Computed values

We ran r2SCAN on the strontium copper silicide SrCu9Si4 (space group No. 140) and found that its zz component of the Sr electric-field-gradient tensor in its principal axis system is -0.91 ×10²¹ V/m², its strontium electric field gradient (EFG) asymmetry parameter is 0.00, its Sr quadrupolar coupling magnitude is 6.71 MHz, its highest zero-field quadrupole resonance frequency of the Sr nuclei is 1.12 MHz, its zz component of the Si electric-field-gradient tensor in its principal axis system is -1.76 ×10²¹ V/m² and its silicon electric field gradient (EFG) asymmetry parameter is 0.77.
We ran r2SCAN+rVV10 on C8H16CuF6N4O4V (space group P2/c) and found that its zz component of the Cu electric-field-gradient tensor in its principal axis system is -11.9 ×10²¹ V/m², its copper electric field gradient (EFG) asymmetry parameter is 0.01, its Cu quadrupolar coupling magnitude is 63.5 MHz, its highest zero-field quadrupole resonance frequency of the Cu nuclei is 31.7 MHz, its zz component of the V electric-field-gradient tensor in its principal axis system is 11.1 ×10²¹ V/m² and its vanadium electric field gradient (EFG) asymmetry parameter is 0.04.
When Fr2CuTaS4 (space group Fddd) is calculated with r2SCAN+rVV10, the zz component of the Ta electric-field-gradient tensor in its principal axis system is -13.2 ×10²¹ V/m², the tantalum electric field gradient (EFG) asymmetry parameter is 0.46, the Ta quadrupolar coupling magnitude is 1015 MHz, the highest zero-field quadrupole resonance frequency of the Ta nuclei is 213 MHz, the zz component of the S electric-field-gradient tensor in its principal axis system is 3.92 ×10²¹ V/m² and the sulfur electric field gradient (EFG) asymmetry parameter is 0.37.
When VS2I2 (space group No. 2) is calculated with r2SCAN+rVV10, the zz component of the V electric-field-gradient tensor in its principal axis system is 4.87 ×10²¹ V/m², the vanadium electric field gradient (EFG) asymmetry parameter is 0.07, the V quadrupolar coupling magnitude is 6.12 MHz and the highest zero-field quadrupole resonance frequency of the V nuclei is 1.31 MHz.
We ran r2SCAN on Au3SiBi (space group No. 74) and found that its zz component of the Si electric-field-gradient tensor in its principal axis system is -1.63 ×10²¹ V/m², its silicon electric field gradient (EFG) asymmetry parameter is 0.24, its zz component of the Bi electric-field-gradient tensor in its principal axis system is -2.78 ×10²¹ V/m², its bismuth electric field gradient (EFG) asymmetry parameter is 0.49, its Bi quadrupolar coupling magnitude is 28.4 MHz and its highest zero-field quadrupole resonance frequency of the Bi nuclei is 4.63 MHz.
We ran r2SCAN+U+rVV10 on CsMgTiI6 (space group C2) and found that its zz component of the Cs electric-field-gradient tensor in its principal axis system is -5.21 ×10²¹ V/m², its cesium electric field gradient (EFG) asymmetry parameter is 0.01, its Cs quadrupolar coupling magnitude is 0.432 MHz, its highest zero-field quadrupole resonance frequency of the Cs nuclei is 0.093 MHz, its zz component of the Mg electric-field-gradient tensor in its principal axis system is -0.08 ×10²¹ V/m² and its magnesium electric field gradient (EFG) asymmetry parameter is 0.84.
When LaNi4Ga (space group Cmmm) is calculated with r2SCAN, the zz component of the La electric-field-gradient tensor in its principal axis system is 6.36 ×10²¹ V/m², the lanthanum electric field gradient (EFG) asymmetry parameter is 0.71, the La quadrupolar coupling magnitude is 31.7 MHz, the highest zero-field quadrupole resonance frequency of the La nuclei is 6.42 MHz, the zz component of the Ga electric-field-gradient tensor in its principal axis system is 5.90 ×10²¹ V/m² and the gallium electric field gradient (EFG) asymmetry parameter is 0.90.
We ran r2SCAN+rVV10 on the tantalum telluride TaTe5 (space group No. 63) and found that its zz component of the Ta electric-field-gradient tensor in its principal axis system is 5.20 ×10²¹ V/m², its tantalum electric field gradient (EFG) asymmetry parameter is 0.53, its Ta quadrupolar coupling magnitude is 399 MHz and its highest zero-field quadrupole resonance frequency of the Ta nuclei is 83.0 MHz.
When Cs2KHfOF5 (space group No. 107) is calculated with r2SCAN, the zz component of the O electric-field-gradient tensor in its principal axis system is -4.31 ×10²¹ V/m², the oxygen electric field gradient (EFG) asymmetry parameter is 0.00, the O quadrupolar coupling magnitude is 2.67 MHz and the highest zero-field quadrupole resonance frequency of the O nuclei is 0.801 MHz.
We ran r2SCAN+rVV10 on the lithium radium lanthanum sulfide LiRaLaS3 (space group No. 62) and found that its zz component of the Li electric-field-gradient tensor in its principal axis system is -0.051 ×10²¹ V/m², its lithium electric field gradient (EFG) asymmetry parameter is 0.38, its Li quadrupolar coupling magnitude is 0.049 MHz, its highest zero-field quadrupole resonance frequency of the Li nuclei is 0.025 MHz, its zz component of the Ra electric-field-gradient tensor in its principal axis system is -4.02 ×10²¹ V/m² and its radium electric field gradient (EFG) asymmetry parameter is 0.91.
We ran r2SCAN on the niobium iron boride NbFeB (space group No. 62) and found that its zz component of the B electric-field-gradient tensor in its principal axis system is 0.14 ×10²¹ V/m², its boron electric field gradient (EFG) asymmetry parameter is 0.39, its B quadrupolar coupling magnitude is 0.133 MHz and its highest zero-field quadrupole resonance frequency of the B nuclei is 0.068 MHz.
We ran r2SCAN on V4SiSe4S4 (space group No. 216) and found that its zz component of the Se electric-field-gradient tensor in its principal axis system is 27.3 ×10²¹ V/m², its selenium electric field gradient (EFG) asymmetry parameter is 0.01, its zz component of the S electric-field-gradient tensor in its principal axis system is -2.96 ×10²¹ V/m², its sulfur electric field gradient (EFG) asymmetry parameter is 0.13, its S quadrupolar coupling magnitude is 4.97 MHz and its highest zero-field quadrupole resonance frequency of the S nuclei is 2.49 MHz.
When (NH4)2TiP4O13 (space group No. 2) is calculated with r2SCAN+rVV10, the zz component of the Ti electric-field-gradient tensor in its principal axis system is 2.14 ×10²¹ V/m², the titanium electric field gradient (EFG) asymmetry parameter is 0.96, the Ti quadrupolar coupling magnitude is 12.8 MHz and the highest zero-field quadrupole resonance frequency of the Ti nuclei is 2.47 MHz.
We ran r2SCAN on Na3BS3 (space group No. 15) and found that its zz component of the B electric-field-gradient tensor in its principal axis system is 2.40 ×10²¹ V/m², its boron electric field gradient (EFG) asymmetry parameter is 0.09, its B quadrupolar coupling magnitude is 2.36 MHz and its highest zero-field quadrupole resonance frequency of the B nuclei is 1.18 MHz.
When the thulium nickel arsenide TmNi4As2 (space group No. 136) is calculated with r2SCAN, the zz component of the Ni electric-field-gradient tensor in its principal axis system is -1.47 ×10²¹ V/m², the nickel electric field gradient (EFG) asymmetry parameter is 0.08, the Ni quadrupolar coupling magnitude is 5.75 MHz, the highest zero-field quadrupole resonance frequency of the Ni nuclei is 2.88 MHz, the zz component of the As electric-field-gradient tensor in its principal axis system is 6.22 ×10²¹ V/m² and the arsenic electric field gradient (EFG) asymmetry parameter is 0.67.
When P3-type NaVS2 is calculated with r2SCAN, the zz component of the Na electric-field-gradient tensor in its principal axis system is -0.82 ×10²¹ V/m², the sodium electric field gradient (EFG) asymmetry parameter is 0.07, the Na quadrupolar coupling magnitude is 2.05 MHz, the highest zero-field quadrupole resonance frequency of the Na nuclei is 1.03 MHz, the zz component of the V electric-field-gradient tensor in its principal axis system is -5.85 ×10²¹ V/m² and the vanadium electric field gradient (EFG) asymmetry parameter is 0.67.
When InSiTe (space group R-3m) is calculated with r2SCAN+rVV10, the zz component of the In electric-field-gradient tensor in its principal axis system is -14.6 ×10²¹ V/m², the indium electric field gradient (EFG) asymmetry parameter is 0.00, the In quadrupolar coupling magnitude is 273 MHz, the highest zero-field quadrupole resonance frequency of the In nuclei is 45.5 MHz, the zz component of the Si electric-field-gradient tensor in its principal axis system is -1.03 ×10²¹ V/m² and the silicon electric field gradient (EFG) asymmetry parameter is 0.00.
When the calcium zirconium iridium germanide Ca2ZrIr4Ge3 (space group No. 115) is calculated with r2SCAN, the zz component of the Ca electric-field-gradient tensor in its principal axis system is 0.59 ×10²¹ V/m², the calcium electric field gradient (EFG) asymmetry parameter is 0.40, the Ca quadrupolar coupling magnitude is 0.579 MHz, the highest zero-field quadrupole resonance frequency of the Ca nuclei is 0.122 MHz, the zz component of the Zr electric-field-gradient tensor in its principal axis system is 1.77 ×10²¹ V/m² and the zirconium electric field gradient (EFG) asymmetry parameter is 0.00.
When intermetallic La3Mg2Pd3 (space group No. 193) is calculated with r2SCAN, the zz component of the La electric-field-gradient tensor in its principal axis system is -6.16 ×10²¹ V/m², the lanthanum electric field gradient (EFG) asymmetry parameter is 0.50, the La quadrupolar coupling magnitude is 30.7 MHz, the highest zero-field quadrupole resonance frequency of the La nuclei is 6.41 MHz, the zz component of the Mg electric-field-gradient tensor in its principal axis system is 0.04 ×10²¹ V/m² and the zz component of the Pd electric-field-gradient tensor in its principal axis system is 12.3 ×10²¹ V/m².
We ran r2SCAN+rVV10 on C4H5CdN3O6 (space group P21/c) and found that its zz component of the Cd electric-field-gradient tensor in its principal axis system is -3.53 ×10²¹ V/m² and its cadmium electric field gradient (EFG) asymmetry parameter is 0.88.
We ran r2SCAN+U on Fe(BF4)F (space group No. 15) and found that its zz component of the Fe electric-field-gradient tensor in its principal axis system is 11.3 ×10²¹ V/m², its iron electric field gradient (EFG) asymmetry parameter is 0.05, its zz component of the B electric-field-gradient tensor in its principal axis system is 0.052 ×10²¹ V/m², its boron electric field gradient (EFG) asymmetry parameter is 0.53, its B quadrupolar coupling magnitude is 0.051 MHz and its highest zero-field quadrupole resonance frequency of the B nuclei is 0.027 MHz.
When LaY2ZrO (space group P4/mmm) is calculated with r2SCAN, the zz component of the Zr electric-field-gradient tensor in its principal axis system is -9.00 ×10²¹ V/m², the zirconium electric field gradient (EFG) asymmetry parameter is 0.00, the Zr quadrupolar coupling magnitude is 38.3 MHz, the highest zero-field quadrupole resonance frequency of the Zr nuclei is 11.5 MHz, the zz component of the O electric-field-gradient tensor in its principal axis system is 0.78 ×10²¹ V/m² and the oxygen electric field gradient (EFG) asymmetry parameter is 0.00.
We ran r2SCAN+rVV10 on the strontium calcium lanthanum telluride SrCaLa2Te4 (space group No. 10) and found that its zz component of the Sr electric-field-gradient tensor in its principal axis system is 0.20 ×10²¹ V/m², its strontium electric field gradient (EFG) asymmetry parameter is 0.51, its Sr quadrupolar coupling magnitude is 1.50 MHz, its highest zero-field quadrupole resonance frequency of the Sr nuclei is 0.245 MHz, its zz component of the Ca electric-field-gradient tensor in its principal axis system is 0.06 ×10²¹ V/m² and its calcium electric field gradient (EFG) asymmetry parameter is 0.03.
We ran r2SCAN on YSc2PtAu2In3 (space group No. 38) and found that its zz component of the Y electric-field-gradient tensor in its principal axis system is -1.75 ×10²¹ V/m², its yttrium electric field gradient (EFG) asymmetry parameter is 0.97, its zz component of the Sc electric-field-gradient tensor in its principal axis system is -0.89 ×10²¹ V/m², its scandium electric field gradient (EFG) asymmetry parameter is 0.28, its Sc quadrupolar coupling magnitude is 4.76 MHz and its highest zero-field quadrupole resonance frequency of the Sc nuclei is 1.01 MHz.